{"compound": "MgRu₆As₄", "space_group": "P6̄m2", "method": "r2SCAN meta-GGA", "absorptive part of the interband relative permittivity at 3 eV": 15, "absorptive part of the interband relative permittivity at 5 eV": 11}
{"compound": "YCu₄Al₈Si", "space_group": "I4/mmm", "method": "r2SCAN meta-GGA", "average Bader volume per Y atom [Å3]": 15.8, "average Bader volume per Cu atom [Å3]": 27.4, "average Bader volume per Al atom [Å3]": 9.2, "average Bader volume per Si atom [Å3]": 27.8}
{"compound": "MnFeOTe", "space_group": "P21/m", "method": "r2SCAN meta-GGA", "average QTAIM charge of Mn [e]": 1.35, "average QTAIM charge of Fe [e]": 0.65, "average QTAIM charge of O [e]": -1.31, "average QTAIM charge of Te [e]": -0.69}
{"compound": "Ti3PtO", "space_group": "Cmcm", "method": "r2SCAN meta-GGA", "calculated band gap including spin-orbit coupling [eV]": 0.00}
{"compound": "AgS", "space_group": "Cmcm", "method": "r2SCAN meta-GGA", "Re(ε) at 633 nm": 4.4, "ε_2 at 633 nm": 3.7}
{"compound": "Rh3CuAl2", "space_group": "P4/mmm", "method": "r2SCAN meta-GGA", "elastic tensor component C11 [GPa]": 323, "elastic tensor component C12 [GPa]": 157, "elastic tensor component C13 [GPa]": 161, "elastic tensor component C33 [GPa]": 305, "elastic tensor component C44 [GPa]": 125, "elastic tensor component C66 [GPa]": 124}
{"compound": "SrSnF₄", "space_group": "P4/nmm", "method": "r2SCAN+rVV10", "first-order pressure coefficient of the electronic gap [meV/GPa]": -179, "calculated derivative of the band gap with respect to ln V [eV]": 6.00, "calculated dE_g^dir/d ln V [eV]": 2.28, "B [GPa]": 33.6}
{"compound": "Pd₉GaSb₂", "space_group": "P4/mmm", "method": "r2SCAN meta-GGA", "average volume per atom [Å³/atom]": 16}
{"compound": "SrPt₂Al₃", "space_group": "C2/m", "method": "r2SCAN meta-GGA", "average volume per atom [Å³/atom]": 20}
{"compound": "BaPt2Ga", "space_group": "R-3m", "method": "r2SCAN meta-GGA", "minimum Pt–Ga interatomic distance [Å]": 2.60, "minimum Ba–Pt interatomic distance [Å]": 3.32}
{"compound": "YMnRh₂", "space_group": "Fm3̄m", "method": "r2SCAN meta-GGA", "volume dependence of the magnetic moment, ∂ln m/∂ln V": 0.31, "B [GPa]": 134}
{"compound": "Eu2SI2", "space_group": "R-3m", "method": "r2SCAN+rVV10", "unsigned quadrupole coupling constant (QCC) of S [MHz]": 1.95, "maximum sulfur nuclear quadrupole resonance (NQR) frequency [MHz]": 0.973, "EFG V_zz (I) [×10²¹ V/m²]": 4.68, "electric field gradient asymmetry η at the iodine nucleus": 0.00, "unsigned quadrupole coupling constant (QCC) of I [MHz]": 77.8, "maximum iodine nuclear quadrupole resonance (NQR) frequency [MHz]": 23.3}